| Formula | Symmetry | Functional | r²SCAN band gap including spin–orbit coupling [eV] |
|---|---|---|---|
| As4 Ga4 Hg1 S1 | R3m, rhombohedral | r2SCAN with spin-orbit coupling | 0.59 |
| Be1 Hg1 Se2 | I-42d, tetragonal | r2SCAN with spin-orbit coupling | 1.33 |
| Au1 In5 Se8 | P-42m, tetragonal | r2SCAN with spin-orbit coupling | 0.41 |
| ScSbTe3 | R3m | r2SCAN with spin-orbit coupling | 0.07 |
| Pb2BrClF2 | P4mm | r2SCAN with spin-orbit coupling | 3.09 |
| Be1 Hg1 Te2 | I-42d, tetragonal | r2SCAN with spin-orbit coupling | 1.26 |
| Cd8 Hg7 Os1 S8 Te8 | P1, triclinic | r2SCAN with spin-orbit coupling | 0.13 |
| Cu3 P1 S2 Se2 | Pmn21, orthorhombic | r2SCAN with spin-orbit coupling | 0.96 |
| ordered Bi2Te1.5Se1.5 | R3m, rhombohedral | r2SCAN with spin-orbit coupling | 0.15 |